First-principles data

Task: estimate the CCSD(T)//ωB97X-D3(BJ) result for the reaction CoF(CO)₂(g) + e⁻ → CoF(CO)⁺(g) + CO(g) + 2e⁻ (remark: not checked against measurements; a large triples correction).
Answer: thermochemical threshold at 0 K 9.70 eV

Task: estimate the scalar-relativistic r²SCAN result for an isolated pair of neutral H and Cs atoms (lowest electronic state found, the interaction energy over the bare nuclei's repulsion) (remark: not checked against measurements).
Answer: Coulomb screening factor for atoms 0.05 Å apart 0.645, Coulomb screening factor for atoms 0.07 Å apart 0.563, Coulomb screening factor for atoms 0.1 Å apart 0.467, Coulomb screening factor for atoms 0.125 Å apart 0.405, Coulomb screening factor for atoms 0.15 Å apart 0.357 and Coulomb screening factor for atoms 0.2 Å apart 0.287

Q: What does rev-vdW-DF2 give for Al₃Sc(111) slab with Al/Sc termination carrying adsorbed Al(CH₃CH(CH₂)CH₃)I2 (remark: this method missed its lab check; some starts fell apart, so it may be short-lived)?
A: The adsorption energy E_ads (negative = bound) is -2.45 eV and the energy of formation from Al(s), CH₄(g), HI(g) and H₂(g) is -1.85 eV.

Q: What does optB88-vdW//rev-vdW-DF2 give for the (011) surface of HfSi [Pnma] (outer planes as cut: Si2/Si2/Hf2/Hf2 at depths of 0.0/0.7/1.5/2.2 Å, axes: 6.9 × 3.8 × 5.2 Å) (remark: not checked against measurements)?
A: The E_vac − EF is 5.19 eV.

Task: estimate the rev-vdW-DF2//r²SCAN+rVV10 result for the reaction O(surface) + F2(g) → 2 F(surface) + 1/2 O2(g) on initially bare rutile TiO2(110), after replacing 5.2 O per nm² by 2 F each (1.15 nm² cell) (remark: not checked against measurements; sensitive to the slab's thickness).
Answer: average reaction energy from zero to this coverage -4.33 eV

Task: estimate the binary-encounter-Bethe (BEB) theory on Hartree-Fock orbitals with an ωB97M-V threshold result for gaseous Ir(dmae)2 (name: bis(2-dimethylaminoethoxo)iridium) (remark: not checked against measurements; its ionization threshold is unsure; Hartree-Fock's electronic state may differ from DFT's).
Answer: total electron-impact ionization cross section Q_ion(8 eV) 0.308 Å², total electron-impact ionization cross section Q_ion(10 eV) 0.960 Å², total electron-impact ionization cross section Q_ion(12 eV) 2.25 Å², total electron-impact ionization cross section Q_ion(15 eV) 5.05 Å², total electron-impact ionization cross section Q_ion(20 eV) 11.9 Å² and total electron-impact ionization cross section Q_ion(30 eV) 22.7 Å²

Task: estimate the HISS result for Sc_In in bixbyite indium(III) oxide (In site surrounded by 6 O atoms averaging 2.19 Å away, m_tot(q = +1) = 1 μB, m_tot(q = 0) = 0 μB) (remark: the host also self-traps holes; from an extrapolated curve; such barriers missed their lab check, and real ones can be far lower).
Answer: hole capture barrier Eb (classical, CCD, initial charge state q = 0) 0.07 eV and nonradiative hole capture barrier in the Marcus approximation, charge state 0 before capture 0.08 eV

Q: What does rev-vdW-DF2//r²SCAN+rVV10 give for the reaction Mo(NMe2)4 → Mo(NMe2)3* + NMe2* (Mo(NMe2)4 = tetrakis(dimethylamido)molybdenum) at a full inhibitor layer of acetylacetone (enol) (bound by Hacac → C5H7O2* + ½ H2; 2.7 per nm²), less one molecule per cell, on W(110) (clean surface) (1.48 nm² of surface per supercell) (remark: not checked against measurements; from a constrained structure, not a true saddle; the top may be a constrained point on the way into the layer)?
A: The transition-state energy relative to the separated reactants is 0.56 eV and the ΔE‡ shift of the TS level by the inhibitor (inhibited − uninhibited, best site on each) is 4.80 eV.

Task: estimate the r²SCAN result for Sn impurity at the Σ9 (221)[11̄0] symmetric tilt grain boundary in face-centered cubic Au (substitutional at the most compressed Au site, one solute per 0.77 nm²) (remark: this method missed its lab check).
Answer: dopant or impurity segregation energy, bulk Au substitutional site as zero (negative if trapped) -0.05 eV

Task: estimate the r²SCAN+rVV10 result for brookite TiO₂:Y (2 Y_Ti + 1 V_O per 16 f.u.) (space group P1, fully optimized lattice, most stable atomic arrangement found) (remark: not checked against measurements; the brookite cell is partly reconstructed; the brookite cell's phonons weren't tested).
Answer: ⟨Ti–X⟩ bond length 1.922 Å, effective coordination number of Ti 5.3, ⟨Y–X⟩ bond length 2.241 Å and effective coordination number of Y 6.1

Task: estimate the r²SCAN result for a dangling bond of Si3≡C• type near the SiO₂ interface with both polar faces of 4H-SiC (model 3) (0.8 Å into the 4H-SiC from interface 2, the C face, (000-1), of 4H-SiC against SiO2, total charge 0, reaction: C-H → bare C + H in a nearby bond) (remark: one path at one site in one model; the bonds that change differ from those named; only H's modes are counted; the same calculation in HSE06 missed its lab check).
Answer: ΔE_ZPE‡ (forward, H) -0.145 eV, zero-point energy correction to the forward activation energy, with deuterium -0.103 eV, ΔZPE of the reverse barrier with hydrogen -0.128 eV, zero-point contribution to the barrier of the back reaction with deuterium -0.091 eV, ΔE_ZPE (reaction, H) -0.017 eV and ZPE(final state) − ZPE(initial state), D isotope -0.012 eV

Task: estimate the RPBE//rev-vdW-DF2 result for Ta(CH₃)₂(NH₃)Cl₂(ads) → Ta(CH₃)₂Cl₂(ads) + NH₃(ads) on ε-TaN(101̄1) (N termination) (remark: this method puts whole depositions too far uphill).
Answer: reaction energy E_rxn, non-interacting separate adsorbates -0.60 eV

Q: What does PBEsol ΔSCF on r²SCAN+rVV10 geometries give for a C atom (bonded to 3 H and C; one of 2 alike) of intact adsorbed 3-hexyne on bare Ru(0001) slab (at a coverage of 0.99/nm²) (remark: not checked against measurements)?
A: The core-level C 1s binding-energy shift (relative to C bonded to 3 H and C in gaseous hexyne, after adding the adsorbate-free surface's work function) is -1.10 eV.

Task: estimate the GGA-PBEsol result for the polar Pca2₁ phase of Hf₀.₅Zr₀.₅O₂ with 3.12 cat.% Y and 3.12 cat.% Ta (fully relaxed Hf₁₅Zr₁₅YTaO₆₄ supercell, one special quasi-random structure) (remark: not checked against measurements).
Answer: bulk modulus (Voigt–Reuss–Hill average) 211 GPa and arithmetic mean of the Voigt and Reuss shear moduli 107 GPa

Task: estimate the r²SCAN+SOC result for Nb [Im-3m] (r2SCAN structure).
Answer: ballistic conductance per unit area across the (001) plane 1.93 ×10¹⁵ S/m², ballistic conductance per unit area across the (110) plane 1.87 ×10¹⁵ S/m² and ballistic conductance per unit area across the (111) plane 1.87 ×10¹⁵ S/m²

Q: What does r²SCAN ΔSCF give for an O atom (of a hydroxyl; neighbours Zn at 2.03 Å (which has 5 O), In at 2.11 Å (6 O), Zn at 2.23 Å (6 O); H at 0.967 Å; 0.97 Å from the defect) at interstitial H (charge +1; as a hydroxyl; nearest metals Zn at 2.4 Å, In at 2.4 Å, Zn at 2.5 Å, Zn at 2.7 Å and Zn at 2.7 Å) in amorphous In-Ga-Zn oxide (In:Ga:Zn = 1:3:2) (remark: a learned potential made the glass; without the cell's charged background, about 0.2 eV higher per unit of positive charge)?
A: The O 1s BE shift vs. mean O BE of the defect-free film is 1.41 eV.

Task: estimate the ωB97M(2)//PBE0-D3(BJ) result for the gas-phase reaction ZrCl(OMe)3 → Zr(OMe)3 + Cl (remark: not checked against measurements).
Answer: BDE at 298 K 500.5 kJ mol⁻¹

Task: estimate the HSE result for Bᵢ in baddeleyite-type hafnia (charge 0, spin 1/2, about C1 symmetry, nucleus: Hf with 7 O at 2.06 to 2.36 Å and 1 B at 2.39 Å, 2.39 Å from the atom with the most spin) (remark: hardly checked against measurements for such a metal; this charge is never the stable one; the orbital term is left out, and may be large; the isotropic part lacks core polarization).
Answer: ¹⁷⁷Hf HFC principal value Aii (lowest in magnitude) -23.5 MHz, ¹⁷⁷Hf principal hyperfine coupling constant (middle by magnitude) -24.1 MHz and ¹⁷⁷Hf principal hyperfine coupling constant (largest in magnitude) -26.3 MHz

Task: estimate the r²SCAN-D4//ωB97X-D3(BJ) result for the gas-phase ion-pair formation e⁻ + RuCp(CO)2 → RuCp(CO)⁻ + CO⁺ + e⁻ (remark: not checked against measurements).
Answer: thermochemical threshold at 0 K 15.10 eV

Task: estimate the ωB97M(2)//PBE0-D3(BJ) result for gaseous Co(Me-amd)2 (Me-amd: N,N'-dimethylacetamidinato) (remark: a ground state's spin is unsure).
Answer: energy of the doublet relative to the quartet -19.8 kJ/mol

Q: What does rev-vdW-DF2//r²SCAN+rVV10 give for atomic Cl adsorbed on bare AlN(10-10) (coverage 1.08 per nm²) (remark: not checked against measurements)?
A: The adsorption energy (negative if bound) is -3.02 eV and the ΔE_ads relative to ½ Cl₂(g) is -1.60 eV.

Task: estimate the rev-vdW-DF2 result for the reaction Ti(CH3CH(CH3)O)3* → Ti(CH3CH(CH3)O)2* + CH3CH(CH3)O* on Si-terminated C49-TiSi2(021) (axes a < c < b).
Answer: length of the breaking Ti-O bond in the transition state 2.94 Å, transition-state imaginary-mode wavenumber with immobile slab atoms, sign dropped 113 cm^-1, Bader charge on the adsorbate in the transition state (net) -0.55 e and change in forward activation energy on including zero-point energy 0.00 eV

Task: estimate the rev-vdW-DF2 result for 1,3-diisopropyltriazene adsorbed on bare Cu(111) (associative (non-dissociative) adsorption at 0.67 nm⁻²).
Answer: shortest N-Cu bond length between adsorbate and surface 2.04 Å

Q: What does harmonic transition-state theory on rev-vdW-DF2 give for the reaction AlH(hfac)* → Al(hfac)* + H* on Ir(111) (hfac: hexafluoroacetylacetonate) (remark: this method missed its lab check on barriers; the barrier may be far too high, as the path may not begin at the reactant's lowest pose)?
A: The log10(k_rev/s⁻¹) at 300 °C, per site at unit coverages is 9.2.